| Compound | Case | Method | Remark | Proportion of the vibrational mode's kinetic energy localised on the oxygen of the defect | Normalized kinetic energy distribution (KED) weight in the mode for a neighboring F atom 2.68 Å away from the defect's O | Normalized kinetic energy distribution (KED) weight in the mode for a neighboring F atom 2.51 Å away from the defect's O | Normalized kinetic energy distribution (KED) weight in the mode for a neighboring F atom 2.69 Å away from the defect's O | Fraction of the mode's kinetic energy on a nearby F atom (largest contribution among 4 such atoms) | Modal KE fraction (nearby F, 2nd highest value of 4) |
|---|---|---|---|---|---|---|---|---|---|
| fluorite CaF2 | defect pair of an Y-on-Ca substitution and an O-on-F substitution, charge +1, Cs symmetry, local vibrational mode: the only one | r2SCAN | may lie within the host's longitudinal optical band | 0.26 | 0.10 | 0.09 | 0.09 | 0.08 | 0.07 |